rev-vdW-DF2 predicts that 3-hexyne adsorbed on W(110), with half a layer of O in threefold hollows (2×1) (molecularly adsorbed at 0.88 per nm²) (remark: a bond of the surface opens) has a shortest adsorbate–surface C–W distance of 2.17 Å.
rev-vdW-DF2 gives CHNH adsorbed on Si-terminated t-WSi2(112) a shortest C-W distance (adsorbate C, surface W) of 2.16 Å, a shortest C-Si distance (adsorbate C, surface Si) of 2.36 Å, a shortest N-Si distance (adsorbate N, surface Si) of 1.79 Å, an internal C-H bond length of the adsorbate of 1.11 Å, an internal C-N bond length of the adsorbate of 1.34 Å and an internal N-H bond length of the adsorbate of 1.02 Å.